DFT results

- zincblende AlAs, Al-site Si complexed with a vacancy on the As sublattice, q = 0: DFT (r2SCAN) (remark: such values missed their lab check, which had only other elements; one k-point can split like atoms by about 0.3 eV) ΔE_B(Al 2p) relative to the perfect crystal (initial state, mean of 3 atoms 2.8 Å from the defect centre) 0.49 eV, ΔE_B(Al 2p) relative to the perfect crystal (initial state, mean of 3 atoms 4.2 Å from the defect centre) -0.01 eV
- amorphous In-Ga oxide (In:Ga = 2:1), O atom (neighbours Ga at 1.98 Å (which has 6 O), In at 2.10 Å (6 O), In at 2.14 Å (6 O)), defect-free, quenched sample 2, 1 eV broadening, energy scale calibrated to ZnO's measured peak: LAK with a full core hole on r2SCAN geometries (remark: not checked against measurements; a learned potential made the glass) peak absorption cross section at the oxygen K edge (1st peak out of 4) 0.83 Mb, O K-edge XANES peak height (absolute cross section, 2nd of 4 peaks) 0.99 Mb, σ_abs at the 3rd of 4 O K-edge peaks 0.58 Mb, absolute height of the 4th of 4 oxygen K-edge XAS peaks 0.39 Mb
- zincblende GaAs in F-43m, As-site S complexed with a vacancy on the Ga sublattice, spin-1/2 center with charge -1, near-Cs symmetry: r2SCAN on HSE06 geometries N↑ − N↓ summed over all As atoms 0.84 electrons, N↑ − N↓ summed over all Ga atoms 0.15 electrons, N↑ − N↓ summed over all S atoms 0.00 electrons
- beta-Ga2O3 in C2/m, In on Ga's site next to Sn on Ga's site, charge +1, on the Ga site with 6 O at 1.94 to 2.07 Å, atom: Sn with 6 O at 2.01 to 2.11 Å, part of the defect: PBEsol ΔSCF on r2SCAN geometries (remark: such values missed their lab check, which had only other elements) Sn 3d XPS chemical shift vs. Sn on the Ga site (q = +1) 0.01 eV
- Si-rich hydrogenated amorphous silicon nitride (a-SiN:H, 13 at.% H, Si52N56H16 supercell), reaction Si-N + HCl → Si-Cl + H-N of one molecule with one Si-N bond, at one 1.78 Å bond selected for its low-energy transition state, attacked Si coordinated to 3 N and 1 Si, leaving N to 3 Si at 103° and 113° to that bond: PBE0-D3(BJ) on r2SCAN+rVV10 geometries (remark: the same calculation in r2SCAN+rVV10 missed its lab check on reaction energies; the glass is a bond-switching model; the attacked bond doesn't fully break) overall reaction energy from the free gas molecule and guest-free glass to the product (negative if downhill) -0.87 eV
- amorphous In-Ga mixed oxide with a molar In-to-Ga ratio of 1:1, O atom (of a hydroxyl; neighbours Ga at 1.92 Å (which has 4 O), In at 2.14 Å (5 O); H at 1.007 Å; 1.01 Å from the defect) at interstitial H (charge -1; as a hydroxyl; nearest metals Ga at 2.3 Å, Ga at 2.5 Å, In at 2.5 Å, In at 3.2 Å and In at 3.2 Å): LAK on r2SCAN geometries (remark: such values missed their lab check; a learned potential made the glass; metals trap two of the electrons, and in HSE06 such forms are almost never as stable as charge +1; includes a lasting rearrangement of the glass) ¹⁷O quadrupole coupling constant (C_Q) 5.28 MHz, electric field gradient asymmetry parameter 0.83
- reaction Ir(acac)3* + O* → Ir(CH3C(O)CC(CH3)O)(acac)2* + OH* on Ir(211) precovered with 5.5 O per nm², 1.82 nm² cell, acac: acetylacetonate: r2SCAN+rVV10//rev-vdW-DF2 (remark: the same calculation in rev-vdW-DF2 missed its lab check on clean surfaces' barriers; the layer rearranges into a higher form than its reference, and a lower one may exist; the search may have missed a lower arrangement of the layer; the clean surface's cell may differ in width) change in transition-state energy from the clean surface, with both energies relative to the gas 1.95 eV
- oxygen vacancy (V_O) in a-In2O3, sample #2, 180 atoms: HSE06 (relaxed in HSE06) + transition-state theory with r2SCAN prefactors (remark: a learned potential made the glass; not checked against measurements; corrected for the glass's own relaxation) E_a of defect diffusion in charge state +2, 100–400 °C 1.30 eV, log10 of the diffusion pre-exponential factor D_0 in cm²/s, charge state +2, 100 to 400 °C -0.6
- pre-reaction complex of the gas-phase silylation NiCl2 + SiH2Cl2 → Ni(SiHCl2)Cl + HCl, triplet state: PW6B95-D3(BJ)//ωB97X-D3(BJ) (remark: not checked against measurements) enthalpy relative to the separated reactants at 298 K -39.8 kJ mol⁻¹
- Si in Fd-3m, Zn dopant on the Si lattice site at the Shockley partial with 30° between its line and Burgers vector, Burgers vector 1/6⟨112⟩, line along ⟨110⟩, glide plane (111), core structure: glide set, with its core atoms paired along the line, one defect per 15.4 Å of line: DFT (r2SCAN) (remark: this method missed its lab check) dislocation binding energy with the Fermi level at the middle of the band gap, positive if attractive, defect charge -1 in the bulk and 0 at the dislocation core 0.82 eV, defect–dislocation binding energy for q = 0, positive for attraction 1.05 eV, defect–dislocation binding energy for q = -1, positive for attraction 0.75 eV, defect–dislocation binding energy for q = -2, positive for attraction 0.41 eV
- Si-O bond of Si(OH)2-O in the Si(OH)2O(SiH2O)4 ring broken by aqueous H3PO4 plus H3O⁺, as a cluster model of SiO2, associative mechanism, 3 additional explicit waters, preformed etchant complex at 1 mol/L: LC-ωPBE-D3(BJ)/SMD//B3LYP-D4 (remark: this method missed its lab check; the change with temperature is unreliable) log10 of the Eyring rate constant per bond (s⁻¹) at 80 °C and 1 M preassociated etchant 1.7, log10 of the Eyring rate constant per bond (s⁻¹) at 160 °C and 1 M preassociated etchant 1.6
- wurtzite GaN in P63mc, In on Ga's site next to interstitial Li, charge +1, atom: Li with 3 N at 1.89 to 1.95 Å and 6 Ga at 2.29 to 2.43 Å, part of the defect: PBEsol ΔSCF on r2SCAN geometries (remark: such values missed their lab check, which had only other elements) Li 1s XPS chemical shift vs. Li on the Ga site (q = -2) 3.55 eV
- ZrHfO4 in Pc, Zr-site Al complexed with Hf-site La, polar orthorhombic phase, Hf and Zr in alternate (001) planes, charge -1, spin 1/2, about C1 symmetry, nucleus: Hf with 7 O at 2.05 to 2.27 Å, 2.11 Å from the atom with the most spin: PBEsol on HSE06 geometries (remark: this charge is never the stable one; the isotropic part lacks core polarization) isotropic component of the ¹⁷⁷Hf hyperfine tensor -16.3 MHz, axial part (A∥ − A_iso)/2 of the ¹⁷⁷Hf hyperfine tensor 0.40 MHz
- the gas-phase protolysis TiBr3F + HF → TiBr2F2 + HBr: ωB97X-D3(BJ) reaction entropy change ΔS at 298 K and a pressure of 1 bar 9.0 J/(mol K), zero-point vibrational energy contribution to the heat of reaction -4.8 kJ mol⁻¹
- amorphous In-Ga-Zn-O (In:Ga:Zn = 2:3:1), Zn atom (with a share of the trapped electrons; neighbours O at 1.96 and 2.02 Å; H at 1.84 Å; nearest metal Ga at 2.46 Å; 1.58 Å from the defect) at an O vacancy holding one H (charge -1; as H on metal; the missing O was bonded to 1 In, 2 Ga and 1 Zn; nearest metals Zn at 1.6 Å, Ga at 2.0 Å, Ga at 2.1 Å, In at 2.5 Å and Ga at 2.9 Å): DFT (r2SCAN) (remark: a learned potential made the glass; it may ionize in a larger cell; metals trap two of the electrons, and in HSE06 such forms are almost never as stable as charge +1) s-electron gain inside the atomic sphere vs. the same atom with no defect 0.07
- layered hexagonal (held flat) AlN with Mg on 8.33% of the cation sites and Hf on 8.33% of the cation sites, clamped to the wurtzite phase's (0001) plane at 0% biaxial strain, one quasi-random Al40Mg4Hf4N48 cell: r2SCAN+rVV10 mean q_B(Al) 2.52 e, mean q_B(Mg) 1.70 e, mean q_B(Hf) 2.32 e, mean q_B(N) -2.44 e
- polar Pca2₁ Hf0.5Zr0.5O2 containing Gd on 12.5% of cation sites together with compensating O-site vacancies on 3.12% of O sites, polar-phase (001) in-plane lattice, ε_∥ = -2%, this phase in its lowest-energy epitaxial orientation, single quasirandom Hf14Zr14Gd4O62 supercell: HSE06 on r2SCAN+rVV10 geometries (remark: not checked against measurements) ΔE relative to the polar Pca2_1 film -27.3 meV per formula unit
- amorphous In-Zn mixed oxide with a molar In-to-Zn ratio of 1:5, O atom (bonded to 4 Zn at 1.89 to 1.98 Å), pristine, quenched model 4: DFT (r2SCAN) (remark: such values missed their lab check; a learned potential made the glass) ¹⁷O quadrupole coupling constant (C_Q) -2.21 MHz, electric field gradient asymmetry parameter 0.79
- LiF (100) surface, ligand transfer F* + Al(NMe2)3 → NMe2* + AlF(NMe2)2, which hands NMe2 to a top Li atom (originally bonded to 5 F), surface area of 1.18 nm² per cell: r2SCAN+rVV10 (remark: a surface atom is also pulled from its site; the product has a lower form) d_N-Li (new bond, product) 1.90 angstrom
- product complex of the gas-phase reaction Al(CH3CH(CH3)O)(CH3)2 + SiCl(OSiH3)3 → Al(CH3CH(CH3)O)(CH3)Cl + Si(CH3)(OSiH3)3, singlet; second reactant: a molecular model of a chloride; surface modeled: silica: PBE0-D3(BJ)//ωB97X-D3(BJ) (remark: not checked against measurements) enthalpy relative to the separated reactants at 298 K -188.2 kJ mol⁻¹
- α-cristobalite SiO2(101) with a single-silanol density of 4.9 nm⁻², band of the torsion of OH bonded to Si (one mode per cell) at the reacting site after the step Hf-O-H* + SiMe3(NMe2) → Hf-O-SiMe3* + HNMe2 (earlier: HfCl4 binds at O-H and loses Cl as HCl, then H2O replaces the grafted group's Cl with OH, releasing HCl (three times)), in-plane cell area of 1.6 nm²: r2SCAN+rVV10 (remark: not checked against measurements; the product may have lower forms) out-of-plane IR intensity per cell 9.0 km/mol
- RuAl in Pm-3m, Cu-Cu pair (Cu on Ru's site), CsCl type structure, 108-site supercell: DFT (r2SCAN) Cu–Cu separation in the most stable configuration found 3.08 angstrom
- interstitial hydrogen near the interface of SiO2 with Si0.75Ge0.25(110) pseudomorphically strained to Si, within amorphous SiO2, 4.3 Å off interface 1, attached to 1 Si in charge state q = +1, to 1 Si in charge state q = -1: hybrid DFT (HSE06) (remark: one site in one model; one charge is only metastable; its rebonding leaves an atom further out short of a bond; this method missed its lab check; includes rebonding) ΔQ between the relaxed geometries of charge states +1 and 0 6.2 amu^½ Å
- CH3CH2CH2_ads → CH3CHCH2_ads + H_ads on aluminum-terminated NiAl(100): harmonic transition-state theory on rev-vdW-DF2 (remark: this method missed its lab check on barriers; the barrier may be too low, as DFT didn't follow the whole path) decadic logarithm of the forward rate coefficient in s⁻¹ at 200 °C 4.6, decadic logarithm of the forward rate coefficient in s⁻¹ at 300 °C 6.0, decadic logarithm of the forward rate coefficient in s⁻¹ at 400 °C 7.1, log10 k_b (s⁻¹ per site, unit coverages) at 300 °C 2.1
- Al3Ni2 in P-3m1, Al-site Ir, lowest-energy inequivalent site: RPBE on r2SCAN geometries (remark: not checked against measurements) solution energy of Ir relative to bulk Ir and bulk Al 1.18 eV
- dissociation of adsorbed N2O into adsorbed N2 and O on CO-precovered Mo(110) (10.7 CO per nm²), in-plane cell area 1.12 nm²: harmonic transition-state theory on rev-vdW-DF2 (remark: this method missed its lab check on clean surfaces' barriers; the layer rearranges into a higher form than its reference, and a lower one may exist; any barrier to entering the layer is left out) common logarithm of the reaction probability per surface collision from the gas phase at 300 °C, layer blocking not included 0.0
- amorphous InGaZnO4, Ga atom (bonded to 5 O; to 4 O without the defect; 3.21 Å from the defect) at an O vacancy with one H 2.6 Å away (charge -1; as H on metal; the missing O was bonded to 1 In, 1 Ga and 1 Zn; the metals nearest to the vacant site are In at 1.5 Å, Ga at 1.6 Å, Ga at 2.6 Å, Ga at 3.5 Å and Ga at 3.6 Å): DFT (r2SCAN) (remark: not checked against measurements; a learned potential made the glass; the structure isn't a minimum in HSE06; metals trap two of the electrons, and in HSE06 such forms are almost never as stable as charge +1; without the cell's charged background, about 0.2 eV higher per unit of positive charge; with the core hole its sign may differ) Ga 1s binding energy shift in the initial-state approximation, relative to the Ga mean in the pristine film -0.50 eV, change in the atom's initial-state Ga 1s binding energy on introducing the defect -0.58 eV
- α-Al2O3 in R-3c, Ru interstitial, charge 0, spin 1, about S6 symmetry, nucleus: Ru with 2 Al at 2.20 Å and 6 O at 2.22 Å, part of the defect and with the most spin: hybrid DFT (HSE06) (remark: transition-metal guests' couplings missed their lab check; the ground state is unsure; the orbital term is left out, and may be large) weakest principal component of the ruthenium-101 hyperfine interaction 112 MHz, ¹⁰¹Ru A-tensor eigenvalue with the second-largest absolute value 112 MHz, ¹⁰¹Ru HFC principal value A_i (largest in magnitude) 129 MHz, core-polarisation contribution to the isotropic ¹⁰¹Ru hyperfine constant 21.6 MHz
- amorphous In-Ga-Zn-O (In:Ga:Zn = 1:2:1), In atom (bonded to 6 O at 2.10 to 2.32 Å), pristine, quenched model 5: HSE06 on r2SCAN geometries (remark: such values missed their lab check, which had only other elements; a learned potential made the glass) ¹¹⁵In C_Q 240 MHz
- HfS2 (P-3m1) with N on 2.08% of the S sites (6.2×10²⁰ cm⁻³), bulk layered crystal, periodic array of neutral dopants, at the undoped r2SCAN+rVV10 lattice, no spin-orbit coupling: TASK on r2SCAN+rVV10 geometries (remark: not checked against measurements) number of free holes per dopant atom 1
- Nb at the Mo/β-Si3N4 coincidence phase boundary, (110) plane of Mo against (0001) plane of β-Si3N4, 1 solute per 1.05 nm², 15:2 surface unit cell match, twist angle 19.5°, Si3N4 strain 3.6% and 1.5%: RPBE (remark: the same calculation in r2SCAN missed its lab check; an idealized interface, with no sites tried inside the Si3N4; the fracture surfaces are metastable; the parted face has a broken bond, near which the guest sits; includes a transfer of charge that parted faces wouldn't have) Rice-Wang change in work of separation per solute atom, solute on the Si3N4 fracture surface (negative if embrittling) -0.36 eV
- 4H-SiC, Si-site Be complexed with Si-site Sc, 4H polytype, charge 0, spin 1/2, on the quasi-cubic site of Si and the quasi-cubic site of Si, about C1 symmetry, nucleus: Si with 4 C at 1.85 to 1.90 Å, 4.01 Å from the atom with the most spin, mean of 2 alike: PBEsol on HSE06 geometries (remark: the isotropic part lacks core polarization) isotropic hyperfine interaction with the ²⁹Si nucleus -13.0 MHz, A_dip(²⁹Si) (A∥ = A_iso + 2A_dip) -1.54 MHz